r²SCAN+U+rVV10 predicts that Cl8K2MnTl (P-1) has a sizes of spin moments (with spin-orbit coupling, Mn) of 3.75 μB and a net spin moment (with spin-orbit coupling) of 4.00 μB per formula unit.